First-principles data

ordered PbSnSeS0.5Te0.5 (Pmm2)
functional: BEEF-vdW
energy of mixing ΔE_mix (reference states: Pb2Sn2S3Te and Pb2Sn2Se3Te, both in space group Pmm2): -2.607 meV atom⁻¹

ordered PbSnSe1.25S0.25Te0.5 (Fmm2)
functional: BEEF-vdW
energy of mixing ΔE_mix (reference states: Pb2Sn2S3Te and Pb2Sn2Se3Te, both in space group Pmm2): -1.380 meV atom⁻¹